Q: What does r2SCAN give for Zn at the bcc Mo Σ9 (221)[1-10] symmetric tilt GB (substituting for Mo 2.3 Å from the boundary plane, one solute atom per 0.89 nm²) (remark: this method missed its lab check)?
A: The segregation energy from a substitutional site in bulk Mo (negative if bound) is -0.46 eV.

Task: estimate the r2SCAN result for interfacial Ta in the Mo(110)/N-TiN(111) coincidence interface (N-terminated TiN) (substituting on the most open Mo site, one solute atom per 0.98 nm², matched at 14:13 surface cells, rotated by 0.8°, TiN strained by 0.2% and -2.7%) (remark: not checked against measurements; an idealized interface, with no sites tried inside the TiN).
Answer: segregation energy from a substitutional site in bulk Mo (negative if bound) 0.04 eV